DFT results

ZnAgY$_{4}$ [P4/mmm], (110) face, film 5.0 angstroms in thickness; WC; DOS within ~0.2 eV of E$_{F}$ 1.310 states/eV per atom
AlCu$_{2}$Sc [Fm-3m], point defect Ta$_{\mathrm{Sc}}$, site fraction 1/8; N12; DOS within ~0.4 eV of E$_{F}$ 0.337 states/eV per atom
BaCaLa [P4/nmm], (100) surface, 7.8 Å film; r2SCAN; DOS within ~0.2 eV of E$_{F}$ 1.631 states/eV per atom
HfSTe [P-3m1], point defect Sb$_{\mathrm{Te}}$, site fraction 1/8; r²SCAN-L; DOS within ~0.4 eV of E$_{F}$ 0.270 states/eV per atom
GaTeSiAs [P3m1], atomically thin sheet, 4 monolayers; rev-vdW-DF2 (remark: doubtful); electron affinity (EA) 4.84 eV
Al$_{3}$TeSe$_{3}$ [Pm]; rev-vdW-DF2; heat of formation -0.64 eV/atom
LaIr2GeSi [I4mm], (100) surface, 4.1 Å film; HSE06 (remark: doubtful: it includes the strain energy of another functional's geometry); specific surface energy 1.79 J/m2
GaInCdSe$_{2}$Te$_{2}$ [C2], point defect v$_{\mathrm{Te}}^{0}$, relative to the pure elements, supercell of 35 atoms; r²SCAN+D4; E$_{form}$ 2.23 eV
WYO$_{4}$ [C2/c], point defect H$_{\mathrm{i}}^{0}$, relative to the pure elements, supercell of 24 atoms; r2SCAN; E$_{form}$ 0.22 eV
Sn$_{3}$Pd$_{4}$ScBa$_{2}$ [P-4m2], point defect Sc$_{\mathrm{Sn}}^{0}$ (5-fold site), relative to the pure elements, supercell of 30 atoms; optB88-vdW (remark: doubtful: it includes the strain energy of another functional's geometry); E$_{form}$ 0.04 eV
CdTe (cadmium(II) telluride) [Pnma], (100) face, film 14.1 angstroms in thickness; SevenNet-0 (machine-learned potential); specific surface energy 0.11 J/m2
HgCu$_{2}$SiSeTe$_{3}$ [Cm], point defect In$_{\mathrm{Hg}}$, site fraction 1/4; r2SCAN; substitutional energy 0.07 eV
Cd$_{2}$STe [R3m], point defect Cd$_{\mathrm{Te}}^{0}$ (site 2 of 4), periodic cell with 48 atoms; PBEsol (remark: doubtful: the moment doesn't fit the electron count, so bands are partly filled on this k-mesh); net magnetic moment of the simulation cell (spin only) 1.556 μB; highest spin magnetic moment among all atomic sites 0.152 μB
ZnPtSr$_{2}$ [Amm2], (010) face, film 4.4 angstroms in thickness; r2SCAN (remark: doubtful); DOS within ~0.2 eV of E$_{F}$ 0.481 states/eV per atom
Ga$_{6}$Ag$_{5}$Mg [C2/m], point defect Mg$_{\mathrm{Ga}}^{0}$ (site 2 of 2), periodic cell with 36 atoms; r2SCAN; mean radial shift ⟨Δr⟩ of the defect's first neighbours (negative if inward) 0.018 Å; largest displacement of a host atom 0.072 Å
BaY2Ag3 [P4/mmm]; OFR2 (remark: doubtful: it includes the strain energy of another functional's geometry); heat of formation -0.26 eV/atom